Simulation summary

AM05 gives CuSiSb$_{2}$ (space group P4/mmm) (at 2 GPa) (remark: doubtful) a mean carrier speed at the Fermi energy of 10.16 10⁵ m/s.
WC predicts that Cu$_{3}$In (space group P$\bar{3}$m1) has a mean carrier speed at the Fermi energy of 8.905 10⁵ m/s.
PW91 predicts that Ag2Hg (space group P6/mmm) (on the lattice of Ag2Bi) (remark: doubtful) has a mean carrier speed at the Fermi energy of 10.07 10⁵ m/s.
PBE+D3(BJ) predicts that NaCl-type InTe (-3.6% biaxial strain in the (001) plane) (remark: doubtful) has a mean carrier speed at the Fermi energy of 11.08 10⁵ m/s.
SCAN gives Nb$_{3}$Sn (space group Pm$\bar{3}$m) (remark: doubtful) a mean carrier speed at the Fermi energy of 3.071 10⁵ m/s.
optB88-vdW gives ZrSe$_{2}$ (space group Fm$\bar{3}$m) a mean carrier speed at the Fermi energy of 2.953 10⁵ m/s, an elastic tensor component C$_{11}$ of 166.4 GPa, an elastic tensor component C$_{12}$ of 48.50 GPa and an elastic tensor component C$_{44}$ of -5.94 GPa.
r2SCAN+rVV10 gives ordered Mo$_{0.5}$W$_{0.5}$ (space group P4/mmm) a mean carrier speed at the Fermi energy of 6.874 10⁵ m/s.
PBE predicts that L12 Au$_{3}$Ni has a mean carrier speed at the Fermi energy of 4.368 10⁵ m/s.